DFT results

At the DFT (r2SCAN) level, MnCuS2 (Pmma) shows a copper 3d occupation number per atom of 9.6, a centre of gravity of the occupied Cu 3d states with respect to the Fermi energy of -2.44 eV, a manganese 3d occupation number per atom of 5.2, a centre of gravity of the occupied Mn 3d states with respect to the Fermi energy of -3.58 eV, a sulfur 3p occupation number per atom of 4.9 and a centre of gravity of the occupied S 3p states with respect to the Fermi energy of -3.83 eV.